Simulation summary

r2SCAN+U predicts that CoKF₄ (C2/m) has a maximum local magnetic moment of 3.07 μB, a magnetization of 0.00 T and a lowest energy among non-FM spin configurations, referenced to FM of -131.8 meV per magnetic atom.

r2SCAN+rVV10 gives Be₄KAs₃ (P4/mmm) a shear modulus G of 35 GPa and a modulus of elasticity of 86 GPa.

r2SCAN+rVV10 gives GaRh₄Ba₂Sb (P3̄m1) a ρ of 7.61 g/cm3, a decomposition energy (negative if stable) of 125 meV atom⁻¹, a cohesive energy per atom of 4.73 eV/atom and a DOS at the Fermi level of 0.74 per eV per atom.

r²SCAN gives V₂N₃ (P3̄m1) (remark: the magnetic order is undecided) a maximum local magnetic moment of 0.51 μB, a magnetization of 0.22 T, a magnitude of the spin polarization at the Fermi level of 100 % and a lowest energy among non-FM spin configurations, referenced to FM of 1 meV per magnetic atom.

HSE06 predicts that BeBaSi₂Te₆ (P1) has a theoretical band gap of 2.0 eV.

r²SCAN gives Be₂CuHf₄ (Cmmm) a ρ of 11.40 g/cm3, a decomposition energy (negative if stable) of 167 meV atom⁻¹, a cohesive energy per atom of 5.26 eV/atom and a DOS at the Fermi level of 0.84 per eV per atom.

r²SCAN predicts that BeTaB₄ (Cmmm) has a theoretical band gap of 0.0 eV.

r²SCAN gives AgLu₃N (Pm3̄m) a maximum local magnetic moment of 0.11 μB, a magnetization of 0.12 T, a magnitude of the spin polarization at the Fermi level of 60 % and a lowest energy among non-FM spin configurations, referenced to FM of 19.1 meV per magnetic atom.

r²SCAN gives LaNaCs₂P₂ (P2₁/m) a ΔHf of -0.8 eV/atom.

HSE06 gives PtSrO₃ (P6₃/mmc) a theoretical minimum direct band gap of 3.86 eV, a ρ of 7.82 g/cm3 and a decomposition energy (negative if stable) of 106 meV atom⁻¹.

r2SCAN+U gives FeCsGeO₄ (C2) a ΔHf of -1.8 eV/atom.

r2SCAN+rVV10 gives Cd₂MgS₃ (Imm2) an average volume per atom of 24 Å³/atom.

r2SCAN+rVV10 gives ScC2O4Br3 (C2/m) (remark: without LO-TO splitting) a highest phonon wavenumber at q = 0 (without LO–TO splitting) of 2420 cm-1.

r²SCAN gives BeLaSi (I4₁md) a B0 of 83 GPa.

r2SCAN+rVV10 gives Gd2Pt2Cu3Zn5 (R3m) a maximum local magnetic moment of 7.05 μB, a magnetization of 0.01 T, a magnitude of the spin polarization at the Fermi level of 16 % and a lowest energy among non-FM spin configurations, referenced to FM of -7.1 meV per magnetic atom.

r2SCAN+rVV10 gives AuPtLa (C2/m) a net magnetic moment μ of 0.0 μ_B/atom.

PBE linear response predicts that AlCo₇ (Im3̄m) (transition: Curie) has a θCW (linear response) of 1618 K and a spin-wave bandwidth (linear response) of 1143 meV.

r²SCAN gives IrCuS₃ (Cmc2₁) a ρ of 7.24 g/cm3, a decomposition energy (negative if stable) of -40 meV atom⁻¹ and a cohesive energy per atom of 4.45 eV/atom.

r²SCAN predicts that Mo₂Cr₂N₅ (I4/mmm) has an average volume per atom of 10 Å³/atom.

r2SCAN+D4 gives CH₃O₂N₃S (P1̄) a ρ of 1.80 g/cm3 and a decomposition energy (negative if stable) of 426 meV atom⁻¹.

PBE predicts that ReMo₂B₃ (Cmcm) has a ΔHf of -0.4 eV/atom.

DD-RSH-CAM with spin-orbit coupling gives 1T-SnSe₂ a theoretical band gap of 1.4 eV. Experiment gives it a band gap of 1.02 eV.

r2SCAN+rVV10 predicts that BaK₂I₄ (I4̄2d) has an average volume per atom of 41 Å³/atom.

r2SCAN+D4 predicts that Cd(OH)2 (P-3m1) has a ρ of 4.97 g/cm3 and a decomposition energy (negative if stable) of -24 meV atom⁻¹. Measurements on it find a density of 4790 kg/m³ (trigonal, 288 K).